Calculated properties

Task: estimate the r²SCAN result for HfMoSn₄ in I4/mcm, No. 140.
Answer: interband contribution to ε_2 at 3 eV 18 and interband contribution to ε_2 at 5 eV 13

Task: estimate the r²SCAN result for YAg₂Al₂ in I4/mmm, No. 139.
Answer: interband contribution to ε_2 at 0.5 eV 47, interband contribution to ε_2 at 0.75 eV 33, interband contribution to ε_2 at 1 eV 28, interband contribution to ε_2 at 1.25 eV 15, interband contribution to ε_2 at 1.5 eV 11 and interband contribution to ε_2 at 2 eV 6.8